Computed values

## Be1 Se1 (P42/mnm), 600 K
r2SCAN results
median mean free path (MFP) of heat-conducting phonons: 36 nm
median v_g of heat-carrying phonons: 2.7 km/s
median heat-carrier lifetime: 13 ps

## TiAl3-type VPt3, 600 K
r2SCAN results
median mean free path (MFP) of heat-conducting phonons: 5.9 nm
median v_g of heat-carrying phonons: 1.8 km/s
median heat-carrier lifetime: 3.2 ps

## Bi2 Br1 O4 Tb1 (P4/mmm), 600 K
r2SCAN results
median mean free path (MFP) of heat-conducting phonons: 18 nm
median v_g of heat-carrying phonons: 2.1 km/s
median heat-carrier lifetime: 7.9 ps

## In1 La1 O3 (P21/m), 300 K
r2SCAN results
median mean free path (MFP) of heat-conducting phonons: 45 nm
median v_g of heat-carrying phonons: 2.7 km/s
median heat-carrier lifetime: 16 ps

## Ca1 O9 P2 V2 (Pnma), 300 K
r2SCAN+U results
median mean free path (MFP) of heat-conducting phonons: 6.8 nm
median v_g of heat-carrying phonons: 2.8 km/s
median heat-carrier lifetime: 2.3 ps

## BaY2O4 (Pnma), at 600 K
r2SCAN results
median mean free path (MFP) of heat-conducting phonons: 14 nm
median v_g of heat-carrying phonons: 2.8 km/s
median heat-carrier lifetime: 4.5 ps

## matlockite-type BaClF, 600 K
r2SCAN results
median mean free path (MFP) of heat-conducting phonons: 6.6 nm
median v_g of heat-carrying phonons: 1.9 km/s
median heat-carrier lifetime: 3.4 ps

## La4O4S3 (Amm2), at 300 K
r2SCAN results
median mean free path (MFP) of heat-conducting phonons: 39 nm
median v_g of heat-carrying phonons: 2.5 km/s
median heat-carrier lifetime: 15 ps

## Ba7Ti2Ta4O21 (R-3m), at 300 K
r2SCAN results
median mean free path (MFP) of heat-conducting phonons: 22 nm
median v_g of heat-carrying phonons: 2.5 km/s
median heat-carrier lifetime: 8.4 ps

## Au1 Cl1 O1 (R-3), 600 K
r2SCAN results
median mean free path (MFP) of heat-conducting phonons: 32 nm
median v_g of heat-carrying phonons: 1.9 km/s
median heat-carrier lifetime: 14 ps

## ErPO4 (I41/amd), at 300 K
r2SCAN results
median mean free path (MFP) of heat-conducting phonons: 82 nm
median v_g of heat-carrying phonons: 3.5 km/s
median heat-carrier lifetime: 24 ps

## Ba4Nb2TeO12 (R3m), at 600 K
r2SCAN results
median mean free path (MFP) of heat-conducting phonons: 11 nm
median v_g of heat-carrying phonons: 2.7 km/s
median heat-carrier lifetime: 3.2 ps

## monoclinic Ga2S3 (Cc), at 600 K
r2SCAN results
median mean free path (MFP) of heat-conducting phonons: 43 nm
median v_g of heat-carrying phonons: 2.5 km/s
median heat-carrier lifetime: 15 ps

## Cd1 S1 (R3m), 300 K
r2SCAN+rVV10 results
median mean free path (MFP) of heat-conducting phonons: 110 nm
median v_g of heat-carrying phonons: 1.8 km/s
median heat-carrier lifetime: 61 ps

## η2-CuAl, 300 K
r2SCAN results
median mean free path (MFP) of heat-conducting phonons: 47 nm
median v_g of heat-carrying phonons: 3.4 km/s
median heat-carrier lifetime: 12 ps

## CsYbSe2 (P63/mmc), at 300 K
r2SCAN+rVV10 results
median mean free path (MFP) of heat-conducting phonons: 26 nm
median v_g of heat-carrying phonons: 1.5 km/s
median heat-carrier lifetime: 18 ps

## Fe5 Li1 O8 (P4332), 300 K
r2SCAN+U results
median mean free path (MFP) of heat-conducting phonons: 140 nm
median v_g of heat-carrying phonons: 4.2 km/s
median heat-carrier lifetime: 31 ps

## A-type Lu2O3, 300 K
r2SCAN results
median mean free path (MFP) of heat-conducting phonons: 12 nm
median v_g of heat-carrying phonons: 3.0 km/s
median heat-carrier lifetime: 4.5 ps

## Ca3HfZr2N6 (C2/m), at 300 K
r2SCAN results
median mean free path (MFP) of heat-conducting phonons: 15 nm
median v_g of heat-carrying phonons: 3.7 km/s
median heat-carrier lifetime: 4.7 ps

## I6 K2 Tc1 (P21/c), 300 K
r2SCAN+rVV10 results
median mean free path (MFP) of heat-conducting phonons: 9.7 nm
median v_g of heat-carrying phonons: 1.1 km/s
median heat-carrier lifetime: 8.0 ps

## Bi2 O3 (P21/c), 300 K
r2SCAN results
median mean free path (MFP) of heat-conducting phonons: 12 nm
median v_g of heat-carrying phonons: 1.5 km/s
median heat-carrier lifetime: 7.7 ps

## Ir2Si (Pnma), at 300 K
r2SCAN results
median mean free path (MFP) of heat-conducting phonons: 16 nm
median v_g of heat-carrying phonons: 1.9 km/s
median heat-carrier lifetime: 10 ps

## CaMgP2O7 (P-1), at 300 K
r2SCAN results
median mean free path (MFP) of heat-conducting phonons: 4.9 nm
median v_g of heat-carrying phonons: 3.0 km/s
median heat-carrier lifetime: 1.7 ps

## Al1 Cr1 Mo1 O6 (P42nm), 300 K
r2SCAN+U results
median mean free path (MFP) of heat-conducting phonons: 58 nm
median v_g of heat-carrying phonons: 4.4 km/s
median heat-carrier lifetime: 10 ps